| formula | case | theory | CQ(⁶⁹Ga) [MHz] | atomic spin population (Voronoi partitioning) [electrons] |
|---|---|---|---|---|
| GaN | Mo-on-Ga substitution, charge +2, spin 1/2, about Cs symmetry, nucleus: Ga with 4 N at 1.92 to 2.03 Å, 3.22 Å from the atom with the most spin, mean of 2 alike | PBEsol on HSE06 geometries | 28.0 | 0.011 |